Formula & Symmetry & Case & experiment & Method & Remark & Result \\
\hline
Ge4C & P-1 & Bi substituting for Ge (site 1 of 4), 1 in 24 & - & HSEsol & - & density of states within about 0.4 eV of the Fermi energy 0.092 states/eV per atom \\
AlPt$_{5}$ & P-62m & - & - & r2SCAN+SOC & - & density of states within about 0.4 eV of the Fermi energy 0.852 states/eV per atom \\
Ba2Pt4NiGe3 & P-4m2 & - & - & r2SCAN+SOC & - & density of states within about 0.4 eV of the Fermi energy 0.718 states/eV per atom \\
Ga$_{3}$In$_{4}$Sr & P4/mmm & - & - & hybrid DFT (HSE06) & - & density of states within about 0.4 eV of the Fermi energy 0.297 states/eV per atom \\
Zr2TiAl3 & P63/mmc & neutral Al-on-Zr antisite, 36-atom cell & - & r2SCAN+SOC & - & density of states within about 0.4 eV of the Fermi energy 0.788 states/eV per atom \\
Si5C & Cmc21 & N substituting for C, 1 in 6 & - & OFR2 & - & density of states within about 0.4 eV of the Fermi energy 0.111 states/eV per atom \\
WZnF$_{6}$ & R-3 & neutral zinc vacancy, supercell of 32 atoms & - & WC & - & density of states within about 0.4 eV of the Fermi energy 0.931 states/eV per atom \\
cubic RuSrO$_{3}$ & - & - & RuSrO3 (perovskite, Pnma): ordered moment = 1.4 μB (for Ru, neutron diffraction) & HISS & - & density of states within about 0.4 eV of the Fermi energy 0.162 states/eV per atom; spin polarisation near the Fermi level -99.75 %; elastic modulus C$_{11}$ 355.1 GPa; elastic modulus C$_{12}$ 155.7 GPa; elastic modulus C$_{44}$ -5.47 GPa; highest spin magnetic moment among all atomic sites 1.284 μB \\
PtTa & P4/nmm & cobalt dopant on a platinum site, 1-in-16 replacement & - & r2SCAN+rVV10 & - & density of states within about 0.4 eV of the Fermi energy 0.470 states/eV per atom \\
Sc3P & Pnma & Mg substituting for Sc (3-fold site), 1 in 24 & - & hybrid DFT (HSE06) & - & density of states within about 0.4 eV of the Fermi energy 0.554 states/eV per atom \\
CoUGe & Pnma & - & - & PBEsol+SOC & - & density of states within about 0.4 eV of the Fermi energy 1.713 states/eV per atom; highest spin magnetic moment among all atomic sites 1.008 μB; magnitude of the largest atomic orbital magnetic moment 0.891 μB \\
Ag$_{4}$Mg$_{2}$Sr & I4/mmm & - & - & MS-B86bl & - & density of states within about 0.4 eV of the Fermi energy 0.361 states/eV per atom \\
Al$_{6}$N$_{4}$PSb & Cm & - & - & DFT (r2SCAN) & - & density of states within about 0.4 eV of the Fermi energy 0.090 states/eV per atom \\
β-Ti3Au & Pm-3n & Mo substituting for Ti, 1 in 24 & - & MVS & - & density of states within about 0.4 eV of the Fermi energy 0.962 states/eV per atom \\
Y$_{6}$GeTe$_{3}$Se$_{2}$ & C2/m & - & - & DFT (LDA) & - & density of states within about 0.4 eV of the Fermi energy 0.415 states/eV per atom \\
Y4C5 & Pbam & - & - & hybrid DFT (HSE06) & - & density of states within about 0.4 eV of the Fermi energy 0.274 states/eV per atom \\
Pt$_{14}$RhW & P4/mmm & neutral platinum vacancy (site 1 of 5), supercell of 32 atoms & - & hybrid DFT (HSE06) & - & density of states within about 0.4 eV of the Fermi energy 0.916 states/eV per atom \\
AuNi$_{3}$La$_{2}$As$_{4}$ & P-4m2 & neutral arsenic vacancy (site 3 of 3), supercell of 40 atoms & - & hybrid DFT (HSE06) & - & density of states within about 0.4 eV of the Fermi energy 0.328 states/eV per atom \\
ordered GdPd$_{2}$Si$_{1.5}$Ge$_{0.5}$ & Amm2 & - & - & DFT-PBEsol & - & density of states within about 0.4 eV of the Fermi energy 0.605 states/eV per atom; spin polarisation near the Fermi level -17.87 %; Hill shear modulus 53.68 GPa; VRH Young's modulus 142.3 GPa; largest normal-mode wavenumber at the simulation cell's Brillouin-zone center 418.0 cm⁻¹; highest spin magnetic moment among all atomic sites 7.003 μB \\
La7YCo3 & P3 & neutral La vacancy (site 2 of 3), 33-atom cell & - & DFT (r2SCAN) & doubtful: this method may have relaxed the cell to another structure than the given one & density of states within about 0.4 eV of the Fermi energy 1.000 states/eV per atom \\
MgTiNi4 & F-43m & neutral Mg vacancy, 24-atom cell & - & hybrid DFT (HSE06) & - & density of states within about 0.4 eV of the Fermi energy 0.527 states/eV per atom \\
Nb2Pd & Fmmm & W substituting for Nb, 1 in 18 & - & DFT (LDA) & - & density of states within about 0.4 eV of the Fermi energy 0.729 states/eV per atom \\
Ca2Mg3Au2Ga & Cm & - & - & vdW-DF-cx & - & density of states within about 0.4 eV of the Fermi energy 0.476 states/eV per atom \\
Cu$_{3}$PSe$_{4}$ & P-43m & neutral selenium vacancy, supercell of 32 atoms & - & DFT (r2SCAN) & - & density of states within about 0.4 eV of the Fermi energy 0.291 states/eV per atom \\
Ba5GaSi2 & Fmmm & K substituting for Ba (13-fold site), 1 in 20 & - & DFT-PBEsol & - & density of states within about 0.4 eV of the Fermi energy 0.903 states/eV per atom \\
FePtNi2 & P4/mmm & - & - & DFT-PBEsol & - & density of states within about 0.4 eV of the Fermi energy 0.931 states/eV per atom; spin polarisation near the Fermi level -54.04 %; highest spin magnetic moment among all atomic sites 3.036 μB \\
AlPtRuMo$_{5}$ & Pmm2 & neutral platinum-on-molybdenum antisite (site 3 of 3), supercell of 32 atoms & - & hybrid DFT (HSE06) & - & density of states within about 0.4 eV of the Fermi energy 0.546 states/eV per atom \\
Ti4SiC2S & P-6m2 & P substituting for C, 1 in 8 & - & hybrid DFT (HSE06) & - & density of states within about 0.4 eV of the Fermi energy 0.295 states/eV per atom \\
GaFe$_{4}$Sc & F-43m & manganese dopant on an iron site, 1-in-16 replacement & - & DFT-PBEsol & - & density of states within about 0.4 eV of the Fermi energy 0.897 states/eV per atom; spin polarisation near the Fermi level -1.85 %; total spin moment per cell 23.77 μB; highest spin magnetic moment among all atomic sites 1.721 μB \\
Al$_{2}$Mg$_{6}$Sr & P4/mmm & - & - & MS0 & - & density of states within about 0.4 eV of the Fermi energy 0.383 states/eV per atom \\
CoCsS$_{2}$ & Immm & chlorine dopant on a sulfur site (site 1 of 2), 1-in-16 replacement & - & DFT-PBEsol & - & density of states within about 0.4 eV of the Fermi energy 0.758 states/eV per atom; spin polarisation near the Fermi level -12.93 %; total spin moment per cell 5.503 μB; highest spin magnetic moment among all atomic sites 1.202 μB \\
HfY$_{2}$P$_{3}$ & I4/mmm & - & - & TPSS & - & density of states within about 0.4 eV of the Fermi energy 0.263 states/eV per atom \\